[r2SCAN meta-GGA] TiSnS₂Se₂ (space group Imm2): density of states within about 0.4 eV of the Fermi level = 0.191 states/eV per atom
[HISS] Sc2RhGa8 (space group Cmmm), Ta substituting for Sc, 1 in 6: density of states within about 0.4 eV of the Fermi level = 0.255 states/eV per atom
[SOGGA] Ta₃MoS₆Se₂ (space group Imm2), neutral Nᵢ, 24-atom simulation cell: density of states within about 0.4 eV of the Fermi level = 0.363 states/eV per atom
[HSE06 hybrid DFT] Ni5AuInCo (space group Immm): density of states within about 0.4 eV of the Fermi level = 0.300 states/eV per atom, spin polarisation near the Fermi level = -26.66 %, largest spin moment on one atom = 2.224 μB
[DFT (PBEsol)] SrMo2Si2C (space group P4/mmm), neutral H interstitial, 24-atom cell: density of states within about 0.4 eV of the Fermi level = 0.468 states/eV per atom
[r2SCAN+D3(BJ)-ATM] MgRuAs (space group Pnma), neutral Oᵢ, 24-atom simulation cell: density of states within about 0.4 eV of the Fermi level = 0.390 states/eV per atom
[vdW-DF3-opt1] Sc₃Ga (space group Pm-3m): density of states within about 0.4 eV of the Fermi level = 1.348 states/eV per atom
[r2SCAN meta-GGA] awaruite (Ni₃Fe), Mo_Fe, 11.1% Mo substitution: density of states within about 0.4 eV of the Fermi level = 0.583 states/eV per atom, spin polarisation near the Fermi level = -44.76 %, net spin moment of the cell = 42 μB, largest spin moment on one atom = 3.359 μB